Computed values

Calculations on a (101)-oriented AuGeZr4 surface (P4/mcc, no. 124) (6.3 Å thick film) with DFT (r2SCAN) yield a density of states within about 0.2 eV of the Fermi level of 1.180 states/eV per atom.
Calculations on Ag2Au3In2 (C2/m, no. 12) with SOGGA yield a density of states within about 0.2 eV of the Fermi level of 0.314 states/eV per atom.
Calculations on CoTi (Pnma, no. 62) with SOGGA yield a density of states within about 0.2 eV of the Fermi level of 0.878 states/eV per atom.
Calculations on a (100)-oriented CoTa2 surface (I4/mcm, no. 140) (6.1 Å thick film) with DFT (r2SCAN) yield a density of states within about 0.2 eV of the Fermi level of 1.128 states/eV per atom.
With rVV10, we obtain for a two-dimensional (2D) nanosheet of NbNiTe5 (Cmcm, no. 63) (2L) (remark: doubtful) a density of states within about 0.2 eV of the Fermi level of 0.306 states/eV per atom.
With DFT (r2SCAN), we obtain for BaCuTeO6 (P312) a density of states within about 0.2 eV of the Fermi level of 0.520 states/eV per atom.
With DFT (PBEsol), we obtain for a (11-20)-oriented CN2NbTa2 surface (P3m1, no. 156) (7.4 Å thick film) a density of states within about 0.2 eV of the Fermi level of 0.579 states/eV per atom.
With DFT (PBEsol), we obtain for a (11-20)-oriented B4RuW surface (P-6m2, no. 187) (7.3 Å thick film) a density of states within about 0.2 eV of the Fermi level of 0.501 states/eV per atom.